When orthorhombic AgW3 (Cmmm, no. 65) (external pressure of 4.5 GPa) is calculated with PW91, the density of electronic states g(E) within roughly 0.2 eV on either side of the Fermi level is 0.608 states/eV per atom and the average Fermi velocity is 5.465 10⁵ m/s.

We ran DFT (PBE) on trigonal ReSSe (P-3m1, no. 164) (+3% biaxial strain in (0001), no Poisson relaxation) and found that its density of electronic states g(E) within roughly 0.2 eV on either side of the Fermi level is 1.134 states/eV per atom.

We ran DFT (PBEsol) on monoclinic CoGeNiSi (P2_1, no. 4) ([010] axis strained uniaxially by +3%) and found that its density of electronic states g(E) within roughly 0.2 eV on either side of the Fermi level is 0.467 states/eV per atom, its elastic strain energy is 5.702 meV/atom and its uniaxial stress (tension positive) is 4.919 GPa.

We ran DFT (r2SCAN) on YPd3 (Pm-3m) (on the lattice of YAl3) and found that its density of electronic states g(E) within roughly 0.2 eV on either side of the Fermi level is 0.379 states/eV per atom, its average Fermi velocity is 5.597 10⁵ m/s, its Hill-averaged shear modulus G_H is 40.55 GPa, its Young's modulus E in the Hill approximation is 104.1 GPa, its elastic stiffness c11 is 125.1 GPa and its elastic stiffness c12 is 58.03 GPa.